Calculated properties

SnNiO₂Cl₂, sheet, uniaxial ε = +0.75% along the shortest lattice translation; DFT (PBE) (remark: doubtful); work function φ: 4.79 eV
TiSSe, sheet; DFT (PBE) (remark: doubtful); work function φ: 5.45 eV
NaF₂, sheet; DFT (PBEsol); work function φ: 6.36 eV
cobalt ditelluride (CoTe₂), sheet, in-plane strain: -1%, biaxial; DFT (PBE); work function φ: 4.88 eV
SnMoS₄, sheet; DFT (PBEsol); work function φ: 5.72 eV
CoNiO4, sheet; DFT (PBEsol); work function φ: 7.62 eV
SnCuO2, sheet; PBE+SOC (remark: doubtful); work function φ: 5.18 eV
Zr₄SSeTe₆, sheet; r²SCAN+D3(BJ); work function φ: 4.96 eV
ZrSeTe, sheet; DFT (PBEsol); work function φ: 4.94 eV
ReMoS₄, sheet; DFT (PBEsol); work function φ: 4.52 eV
YCI, sheet; DFT (LDA); work function φ: 4.63 eV
CoNbTe₂, sheet; DFT (PBEsol); work function φ: 4.42 eV
carbon (C), sheet, in-plane strain: -2.4%, biaxial; DFT (PBE) (remark: doubtful); work function φ: 4.02 eV
TaWS2Se2, sheet; DFT (PBEsol) (remark: doubtful); work function φ: 5.74 eV
MoTiSe₃Te, sheet; DFT (PBEsol) (remark: doubtful); work function φ: 5.54 eV
TiBr3, sheet, -1.5% uniaxial strain along a shortest lattice vector; DFT (PBEsol); work function φ: 4.86 eV
SnZrSe₄, sheet; DFT (PBEsol); work function φ: 5.84 eV
WNCl, sheet; DFT (PBE) (remark: doubtful); work function φ: 5.24 eV
ZnSiS₃, sheet; rev-vdW-DF2 (remark: doubtful); work function φ: 5.44 eV
ReMoSe₄, sheet, with the lattice vectors of MoReS₄; DFT (LDA); work function φ: 4.44 eV
NbVS₄, sheet; DFT (r2SCAN); work function φ: 6.11 eV
VTe2, sheet; DFT (PBEsol); work function φ: 4.61 eV
Ga, sheet; DFT (LDA); work function φ: 4.28 eV
VS2, sheet, +1.5% uniaxial strain along a shortest lattice vector; DFT (LDA); work function φ: 6.25 eV
MgSiSe₃, sheet; PBEsol+SOC (remark: doubtful); work function φ: 6.24 eV
WNbS₂Te₂, sheet; DFT (PBEsol) (remark: doubtful); work function φ: 5.60 eV
titanium diselenide (TiSe₂), sheet, with the lattice vectors of TiS₂; DFT (PBEsol); work function φ: 5.27 eV
ReSSe, sheet; r²SCAN+rVV10 (remark: doubtful); work function φ: 4.42 eV
MoTiTe₄, sheet; rev-vdW-DF2 (remark: doubtful); work function φ: 5.09 eV
SnZrTe₄, sheet; revPBE; work function φ: 5.23 eV
tantalum(IV) sulfide (TaS₂), sheet; DFT (PBEsol); work function φ: 5.06 eV
MoHfS₄, sheet, with the lattice vectors of TiMoS₄; DFT (PBEsol); work function φ: 6.09 eV